[B2GP-PLYP-D3(BJ)//ωB97X-D3(BJ)] gas-phase dissociative ionization e⁻ + BMe2(NEtMe) → BMe(NEtMe)⁺ + CH3 + 2 e⁻ (remark: not checked against measurements): thermodynamic energy threshold E_thr at 0 K = 9.72 eV
[PBE0-D3(BJ)//ωB97X-D3(BJ)] BCl(O2CH)⁺ formation from gas-phase BCl2(O2CH) (e⁻ + BCl2(O2CH) → BCl(O2CH)⁺ + Cl + 2e⁻) (remark: not checked against measurements): thermodynamic energy threshold E_thr at 0 K = 11.91 eV